Computed values

Calculations on the reaction Ru(EtCp)(dmpd)* → Ru(CH3C(CH)CHC(CH2)CH3)(EtCp)* + H* on Ru(0001) precovered with 3.8 NH per nm² (1.59 nm² cell, dmpd: 2,4-dimethylpentadienyl) with RPBE//rev-vdW-DF2 (remark: any barrier to entering the layer is left out) yield a transition-state level on the energy profile, with the gas-phase reactant as zero of 2.66 eV.

With optB88-vdW//rev-vdW-DF2, we obtain for the dissociation of adsorbed N2H4 into adsorbed NH2NH and H on NH-precovered Rh(111) (4.0 NH per nm²) (1.01 nm² surface supercell) (remark: the same calculation in rev-vdW-DF2 missed its lab check on clean surfaces' barriers; any barrier to entering the layer is left out) a transition-state level on the energy profile, with the gas-phase reactant as zero of -0.33 eV.

With rev-vdW-DF2, we obtain for N2H4(ads) → 2 NH2(ads) on Mo(110) with 8.9 preadsorbed Cl atoms per nm² (1.12 nm² surface supercell) (remark: this method missed its lab check on clean surfaces' barriers; the layer rearranges into a higher form than its reference, and a lower one may exist; any barrier to entering the layer is left out) a transition-state level on the energy profile, with the gas-phase reactant as zero of 0.28 eV.